Computed values

1. hydroxylated monoclinic HfO2 (001) facet with 7.6 μ-OH groups per nm², surface Hf atom (bonded to 6 O, and to N of the adsorbate; 1.1 Å below the adsorbate-free surface's top heavy atom; one of 2 alike) beside the adsorbed product of the step O-H* + Ta(NMe2)5 → O-Ta(NMe2)4* + HNMe2, at a coverage of 0.95/nm²: r2SCAN on r2SCAN+rVV10 geometries (remark: the product may have lower forms) Bader charge of Hf (ground state) 2.61 e, Bader charge of Hf (with the core hole, counting its charge) 2.73 e, range of the initial-state Hf 4f7/2 shifts over the like atoms (highest less lowest) 0.13 eV